According to LAK on r2SCAN geometries, R3m InGaZnO4 with 25% of the Ga atoms replaced by W (3.1×10²¹ cm⁻³) (gallium and zinc occupying different crystal layers, neutral dopant superlattice, r2SCAN cell parameters of the undoped host, site symmetry m (Cs), SOC excluded) (remark: not checked against measurements; another form is close in energy, and other methods may prefer it; its carriers are neither clearly free nor bound) has a shift of the valence band edge on doping (aligned at the host's cores) of -0.097 eV, a spectral weight kept by the valence band edge of 92 %, a share of the valence band edge on W of 1.1 % and a spin splitting of the valence band edge (minority minus majority) of 0.056 eV. According to TASK on r2SCAN geometries, In2O3 (space group Ia-3) with 6.25% of the In atoms replaced by Al (1.9×10²¹ cm⁻³) (uncharged dopants in a regular array, each next to 6 oxygen atoms, r2SCAN lattice as before doping, point symmetry -3 at the dopant, SOC ignored) (remark: not checked against measurements; another form is close in energy, and other methods may prefer it) has a shift of the valence band edge on doping (aligned at the host's cores) of 0.047 eV, a spectral weight kept by the valence band edge of 89 %, a share of the valence band edge on Al of 0.1 %, a shift of the conduction band edge on doping (aligned at the host's cores) of 0.061 eV, a spectral weight kept by the conduction band edge of 100 % and a share of the conduction band edge on Al of 1.2 %. According to TASK on r2SCAN geometries, Si (Fd-3m) doped with 1.85 at.% substitutional Sb (9.2×10²⁰ cm⁻³) (non-SOC calculation, ordered array of neutral impurities, host at its undoped r2SCAN lattice constants) (remark: not checked against measurements) has a shift of the valence band edge on doping (aligned at the host's cores) of -0.050 eV, a spectral weight kept by the valence band edge of 99 %, a share of the valence band edge on Sb of 3.9 %, a shift of the conduction band edge on doping (aligned at the host's cores) of -0.083 eV, a spectral weight kept by the conduction band edge of 98 % and a share of the conduction band edge on Sb of 4.9 %. At the LAK on r2SCAN geometries level, As-site-doped GaAs (F-43m) with 8.1×10²⁰ Se atoms per cm³ (3.7% of that sublattice) (non-SOC calculation, ordered array of neutral impurities, host at its undoped r2SCAN lattice constants) (remark: not checked against measurements) shows a shift of the valence band edge on doping (aligned at the host's cores) of -0.076 eV, a spectral weight kept by the valence band edge of 98 %, a share of the valence band edge on Se of 1.6 %, a shift of the conduction band edge on doping (aligned at the host's cores) of -0.167 eV, a spectral weight kept by the conduction band edge of 80 % and a share of the conduction band edge on Se of 5.1 %. At the TASK on r2SCAN+rVV10 geometries level, 2H-MoSe2 (P63/mmc) with As on 2.08% of the Se sites (6.7×10²⁰ cm⁻³) (bulk layered crystal, periodic array of neutral dopants, at the undoped r2SCAN+rVV10 lattice, no spin-orbit coupling) (remark: not checked against measurements) shows a shift of the valence band edge on doping (aligned at the host's cores) of 0.089 eV, a spectral weight kept by the valence band edge of 94 %, a share of the valence band edge on As of 3.1 %, a shift of the conduction band edge on doping (aligned at the host's cores) of 0.024 eV, a spectral weight kept by the conduction band edge of 98 % and a share of the conduction band edge on As of 0.1 %. According to TASK on r2SCAN geometries, In-site-doped InP (F-43m) with 7.3×10²⁰ Cd atoms per cm³ (3.7% of that sublattice) (non-SOC calculation, ordered array of charge-neutral dopants, undoped r2SCAN+rVV10 cell parameters) (remark: not checked against measurements) has a shift of the valence band edge on doping (aligned at the host's cores) of 0.106 eV, a spectral weight kept by the valence band edge of 94 %, a share of the valence band edge on Cd of 3.2 %, a shift of the conduction band edge on doping (aligned at the host's cores) of 0.062 eV, a spectral weight kept by the conduction band edge of 97 % and a share of the conduction band edge on Cd of 0.5 %. At the TASK on r2SCAN geometries level, As-site-doped GaAs (F-43m) with 8.1×10²⁰ Ge atoms per cm³ (3.7% of that sublattice) (non-SOC calculation, ordered array of neutral impurities, host at its undoped r2SCAN lattice constants) (remark: not checked against measurements) shows a shift of the valence band edge on doping (aligned at the host's cores) of 0.177 eV, a spectral weight kept by the valence band edge of 90 %, a share of the valence band edge on Ge of 9.0 %, a shift of the conduction band edge on doping (aligned at the host's cores) of 0.077 eV, a spectral weight kept by the conduction band edge of 95 % and a share of the conduction band edge on Ge of 0.6 %. According to TASK on r2SCAN geometries, Si (Fd-3m) with Ga on 0.463% of the Si sites (2.3×10²⁰ cm⁻³) (periodic array of neutral dopants, at the undoped r2SCAN lattice, no spin-orbit coupling) (remark: not checked against measurements) has a shift of the valence band edge on doping (aligned at the host's cores) of 0.057 eV, a spectral weight kept by the valence band edge of 95 %, a share of the valence band edge on Ga of 2.4 %, a shift of the conduction band edge on doping (aligned at the host's cores) of 0.019 eV, a spectral weight kept by the conduction band edge of 99 % and a share of the conduction band edge on Ga of 0.3 %. According to TASK on r2SCAN geometries, Ge (Fd-3m) doped with 1.85 at.% substitutional Te (8.1×10²⁰ cm⁻³) (neutral dopants in a periodic supercell, undoped r2SCAN lattice parameters, without SOC, CBM taken at L) (remark: not checked against measurements) has a shift of the valence band edge on doping (aligned at the host's cores) of -0.123 eV, a spectral weight kept by the valence band edge of 97 %, a share of the valence band edge on Te of 2.8 %, a shift of the conduction band edge on doping (aligned at the host's cores) of -0.204 eV, a spectral weight kept by the conduction band edge of 85 % and a share of the conduction band edge on Te of 7.4 %. According to TASK on r2SCAN geometries, Si-site-doped SiGe (F-43m) with 7.3×10²⁰ Ga atoms per cm³ (3.12% of that sublattice) (atomically ordered alloy, neutral dopants on a regular lattice, r2SCAN cell of the dopant-free crystal, SOC off) (remark: not checked against measurements) has a shift of the valence band edge on doping (aligned at the host's cores) of 0.121 eV, a spectral weight kept by the valence band edge of 97 %, a share of the valence band edge on Ga of 3.3 %, a shift of the conduction band edge on doping (aligned at the host's cores) of 0.063 eV, a spectral weight kept by the conduction band edge of 99 % and a share of the conduction band edge on Ga of 0.9 %. At the LAK on r2SCAN geometries level, Si-site-doped SiGe (F-43m) with 2.2×10²⁰ P atoms per cm³ (0.926% of that sublattice) (atomically ordered alloy, neutral dopants on a regular lattice, r2SCAN cell of the dopant-free crystal, SOC off) (remark: not checked against measurements) shows a shift of the valence band edge on doping (aligned at the host's cores) of -0.017 eV, a spectral weight kept by the valence band edge of 99 %, a share of the valence band edge on P of 0.4 %, a shift of the conduction band edge on doping (aligned at the host's cores) of -0.025 eV, a spectral weight kept by the conduction band edge of 98 % and a share of the conduction band edge on P of 1.8 %. According to r²SCAN, Sb-substituted 3C-SiC (F-43m, 0.926% of the Si sublattice, dopant concentration 4.5×10²⁰ cm⁻³) (non-SOC calculation, ordered array of neutral impurities, host at its undoped r2SCAN lattice constants) (remark: not checked against measurements) has a shift of the valence band edge on doping (aligned at the host's cores) of -0.018 eV, a spectral weight kept by the valence band edge of 99 %, a share of the valence band edge on Sb of 0.3 %, a shift of the conduction band edge on doping (aligned at the host's cores) of -0.031 eV, a spectral weight kept by the conduction band edge of 100 % and a share of the conduction band edge on Sb of 3.0 %. According to LAK on r2SCAN+rVV10 geometries, 2H-WSe2 (P63/mmc) with Nb on 12.5% of the W sites (2.0×10²¹ cm⁻³) (bulk layered crystal, periodic array of neutral dopants, at the undoped r2SCAN+rVV10 lattice, no spin-orbit coupling) (remark: not checked against measurements) has a shift of the valence band edge on doping (aligned at the host's cores) of 0.186 eV, a spectral weight kept by the valence band edge of 95 %, a share of the valence band edge on Nb of 11 %, a spin splitting of the valence band edge (minority minus majority) of 0.038 eV, a shift of the conduction band edge on doping (aligned at the host's cores) of 0.090 eV and a spectral weight kept by the conduction band edge of 96 %. According to r²SCAN, hexagonal ZnO (P63mc) in which Ti substitutes for 2.08% of the Zn (dopant concentration 8.8×10²⁰ cm⁻³) (non-SOC calculation, ordered array of neutral impurities, host at its undoped r2SCAN lattice constants) (remark: not checked against measurements) has a shift of the valence band edge on doping (aligned at the host's cores) of -0.016 eV, a spectral weight kept by the valence band edge of 85 %, a share of the valence band edge on Ti of 0.1 %, a shift of the conduction band edge on doping (aligned at the host's cores) of -0.023 eV, a spectral weight kept by the conduction band edge of 99 % and a share of the conduction band edge on Ti of 0.6 %. According to TASK on r2SCAN geometries, Si (Fd-3m) doped with 1.56 at.% substitutional In (7.7×10²⁰ cm⁻³) (non-SOC calculation, ordered array of neutral impurities, host at its undoped r2SCAN lattice constants) (remark: not checked against measurements) has a shift of the valence band edge on doping (aligned at the host's cores) of 0.210 eV, a spectral weight kept by the valence band edge of 85 %, a share of the valence band edge on In of 8.3 %, a shift of the conduction band edge on doping (aligned at the host's cores) of 0.055 eV, a spectral weight kept by the conduction band edge of 98 % and a share of the conduction band edge on In of 1.4 %. At the TASK on r2SCAN geometries level, β-Ga2O3 (C2/m) with Ta on 2.5% of the Ga sites (9.5×10²⁰ cm⁻³) (periodic array of neutral dopants, site beside 6 O, at the undoped r2SCAN lattice, no spin-orbit coupling) (remark: not checked against measurements) shows a shift of the valence band edge on doping (aligned at the host's cores) of -0.047 eV, a spectral weight kept by the valence band edge of 96 %, a share of the valence band edge on Ta of 0.0 %, a spin splitting of the valence band edge (minority minus majority) of 0.000 eV, a shift of the conduction band edge on doping (aligned at the host's cores) of 0.007 eV and a spectral weight kept by the conduction band edge of 92 %. According to r²SCAN, InGaZnO4 (R3m) with Si on 25% of the Ga sites (3.1×10²¹ cm⁻³) (crystal with Ga and Zn in separate layers, periodic array of neutral dopants, at the undoped r2SCAN lattice, no spin-orbit coupling) (remark: not checked against measurements) has a shift of the valence band edge on doping (aligned at the host's cores) of -0.131 eV, a spectral weight kept by the valence band edge of 95 %, a share of the valence band edge on Si of 0.1 %, a shift of the conduction band edge on doping (aligned at the host's cores) of -0.128 eV, a spectral weight kept by the conduction band edge of 98 % and a share of the conduction band edge on Si of 3.2 %. At the LAK on r2SCAN geometries level, InAs (F-43m) with S on 1.56% of the As sites (2.8×10²⁰ cm⁻³) (periodic array of neutral dopants, at the undoped r2SCAN+rVV10 lattice, no spin-orbit coupling) (remark: not checked against measurements) shows a shift of the valence band edge on doping (aligned at the host's cores) of -0.030 eV, a spectral weight kept by the valence band edge of 98 %, a share of the valence band edge on S of 0.4 %, a shift of the conduction band edge on doping (aligned at the host's cores) of -0.062 eV, a spectral weight kept by the conduction band edge of 98 % and a share of the conduction band edge on S of 0.9 %. At the HSE06 on r2SCAN geometries level, Te-doped 4H-SiC (P6₃mc, 3.0×10²¹ cm⁻³, 6.25% of Si sites substituted) (neutral dopant in a periodic supercell, quasi-cubic site with 4 C neighbors, undoped r2SCAN lattice parameters, Cs site symmetry, without SOC) (remark: not checked against measurements; its carriers are neither clearly free nor bound) shows a shift of the valence band edge on doping (aligned at the host's cores) of -0.134 eV, a spectral weight kept by the valence band edge of 91 %, a share of the valence band edge on Te of 2.6 % and a spin splitting of the valence band edge (minority minus majority) of 0.008 eV. According to LAK on r2SCAN geometries, crystalline germanium (Fd-3m) doped to 1.4×10²¹ cm⁻³ with substitutional boron (3.12 atomic percent) (neutral dopants in a periodic supercell, undoped r2SCAN lattice parameters, without SOC, CBM taken at L) (remark: not checked against measurements) has a shift of the valence band edge on doping (aligned at the host's cores) of 0.106 eV, a spectral weight kept by the valence band edge of 98 %, a share of the valence band edge on B of 2.7 %, a shift of the conduction band edge on doping (aligned at the host's cores) of 0.039 eV, a spectral weight kept by the conduction band edge of 97 % and a share of the conduction band edge on B of 2.1 %. At the r2SCAN on r2SCAN+rVV10 geometries level, 2H-WS2 (P63/mmc) with Ta on 2% of the W sites (3.7×10²⁰ cm⁻³) (bulk layered crystal, periodic array of neutral dopants, at the undoped r2SCAN+rVV10 lattice, no spin-orbit coupling) (remark: not checked against measurements) shows a shift of the valence band edge on doping (aligned at the host's cores) of 0.046 eV, a spectral weight kept by the valence band edge of 97 %, a share of the valence band edge on Ta of 2.0 %, a shift of the conduction band edge on doping (aligned at the host's cores) of 0.020 eV, a spectral weight kept by the conduction band edge of 99 % and a share of the conduction band edge on Ta of 0.4 %. According to r²SCAN, Ge (Fd-3m) doped with 0.781 at.% substitutional B (3.4×10²⁰ cm⁻³) (neutral dopants in a periodic supercell, undoped r2SCAN lattice parameters, without SOC, CBM taken at L) (remark: not checked against measurements) has a shift of the valence band edge on doping (aligned at the host's cores) of 0.026 eV, a spectral weight kept by the valence band edge of 99 %, a share of the valence band edge on B of 0.7 %, a shift of the conduction band edge on doping (aligned at the host's cores) of 0.011 eV, a spectral weight kept by the conduction band edge of 99 % and a share of the conduction band edge on B of 0.4 %. According to LAK on r2SCAN geometries, GaAs (F-43m) with 6.25% of the Ga atoms replaced by Sn (1.4×10²¹ cm⁻³) (non-SOC calculation, ordered array of neutral impurities, host at its undoped r2SCAN lattice constants) (remark: not checked against measurements) has a shift of the valence band edge on doping (aligned at the host's cores) of -0.068 eV, a spectral weight kept by the valence band edge of 99 %, a share of the valence band edge on Sn of 1.8 %, a shift of the conduction band edge on doping (aligned at the host's cores) of -0.134 eV, a spectral weight kept by the conduction band edge of 96 % and a share of the conduction band edge on Sn of 5.9 %. According to r²SCAN, Si-site-doped SiGe (F-43m) with 3.7×10²⁰ Al atoms per cm³ (1.56% of that sublattice) (atomically ordered alloy, neutral dopants on a regular lattice, r2SCAN cell of the dopant-free crystal, SOC off) (remark: not checked against measurements) has a shift of the valence band edge on doping (aligned at the host's cores) of 0.061 eV, a spectral weight kept by the valence band edge of 96 %, a share of the valence band edge on Al of 1.3 %, a shift of the conduction band edge on doping (aligned at the host's cores) of 0.026 eV, a spectral weight kept by the conduction band edge of 99 % and a share of the conduction band edge on Al of 0.3 %. According to LAK on r2SCAN geometries, InGaZnO4 (R3m) with Si on 11.1% of the In sites (1.4×10²¹ cm⁻³) (crystal with Ga and Zn in separate layers, periodic array of neutral dopants, at the undoped r2SCAN lattice, no spin-orbit coupling) (remark: not checked against measurements) has a shift of the valence band edge on doping (aligned at the host's cores) of 0.020 eV, a spectral weight kept by the valence band edge of 96 %, a share of the valence band edge on Si of 0.0 %, a shift of the conduction band edge on doping (aligned at the host's cores) of -0.114 eV, a spectral weight kept by the conduction band edge of 98 % and a share of the conduction band edge on Si of 1.7 %. According to LAK on r2SCAN geometries, Te-doped 4H-SiC (P6₃mc, 1.3×10²¹ cm⁻³, 2.78% of Si sites substituted) (neutral dopant in a periodic supercell, quasi-cubic site with 4 C neighbors, undoped r2SCAN lattice parameters, Cs site symmetry, without SOC) (remark: not checked against measurements; another form is close in energy, and other methods may prefer it) has a shift of the valence band edge on doping (aligned at the host's cores) of -0.049 eV, a spectral weight kept by the valence band edge of 97 % and a share of the valence band edge on Te of 0.9 %. At the TASK on r2SCAN geometries level, In2O3 (space group Ia-3) with 6.25% of the In atoms replaced by Sn (1.9×10²¹ cm⁻³) (uncharged dopants in a regular array, each next to 6 oxygen atoms, r2SCAN lattice as before doping, point symmetry -3 at the dopant, SOC ignored) (remark: not checked against measurements; another form is close in energy, and other methods may prefer it) shows a shift of the valence band edge on doping (aligned at the host's cores) of -0.085 eV, a spectral weight kept by the valence band edge of 96 %, a share of the valence band edge on Sn of 0.4 %, a shift of the conduction band edge on doping (aligned at the host's cores) of -0.235 eV, a spectral weight kept by the conduction band edge of 98 % and a share of the conduction band edge on Sn of 5.0 %. At the LAK on r2SCAN geometries level, bromine-doped SnO2 (space group P42/mnm) with 2.08% of the oxygen substituted (1.1×10²¹ dopant atoms/cm³) (periodic array of neutral dopants, at the undoped r2SCAN lattice, site symmetry m, no spin-orbit coupling) (remark: not checked against measurements; another form is close in energy, and other methods may prefer it) shows a shift of the valence band edge on doping (aligned at the host's cores) of -0.030 eV, a spectral weight kept by the valence band edge of 89 %, a share of the valence band edge on Br of 1.9 %, a shift of the conduction band edge on doping (aligned at the host's cores) of -0.005 eV, a spectral weight kept by the conduction band edge of 98 % and a share of the conduction band edge on Br of 1.2 %. According to LAK on r2SCAN geometries, hexagonal GaN (P63mc) in which Sn substitutes for 1.39% of the Ga (dopant concentration 6.1×10²⁰ cm⁻³) (non-SOC calculation, ordered array of neutral impurities, host at its undoped r2SCAN lattice constants) (remark: not checked against measurements) has a shift of the valence band edge on doping (aligned at the host's cores) of -0.027 eV, a spectral weight kept by the valence band edge of 99 %, a share of the valence band edge on Sn of 0.1 %, a shift of the conduction band edge on doping (aligned at the host's cores) of -0.101 eV, a spectral weight kept by the conduction band edge of 97 % and a share of the conduction band edge on Sn of 2.4 %. At the r²SCAN level, GaN (P63mc) with O on 6.25% of the N sites (2.7×10²¹ cm⁻³) (periodic array of neutral dopants, at the undoped r2SCAN lattice, no spin-orbit coupling) (remark: not checked against measurements) shows a shift of the valence band edge on doping (aligned at the host's cores) of -0.097 eV, a spectral weight kept by the valence band edge of 90 %, a share of the valence band edge on O of 0.7 %, a shift of the conduction band edge on doping (aligned at the host's cores) of -0.423 eV, a spectral weight kept by the conduction band edge of 91 % and a share of the conduction band edge on O of 5.7 %. At the HSE06 on r2SCAN geometries level, Ga-site-doped GaAs (F-43m) with 8.1×10²⁰ Ge atoms per cm³ (3.7% of that sublattice) (non-SOC calculation, ordered array of neutral impurities, host at its undoped r2SCAN lattice constants) (remark: not checked against measurements) shows a shift of the valence band edge on doping (aligned at the host's cores) of -0.048 eV, a spectral weight kept by the valence band edge of 99 % and a share of the valence band edge on Ge of 0.6 %. At the HSE06 on r2SCAN geometries level, R3m InGaZnO4 with 11.1% of the In atoms replaced by Lu (1.4×10²¹ cm⁻³) (gallium and zinc occupying different crystal layers, neutral dopant superlattice, r2SCAN cell parameters of the undoped host, SOC excluded) (remark: not checked against measurements) shows a shift of the valence band edge on doping (aligned at the host's cores) of -0.007 eV, a spectral weight kept by the valence band edge of 99 %, a share of the valence band edge on Lu of 0.1 %, a shift of the conduction band edge on doping (aligned at the host's cores) of 0.122 eV, a spectral weight kept by the conduction band edge of 98 % and a share of the conduction band edge on Lu of 1.3 %.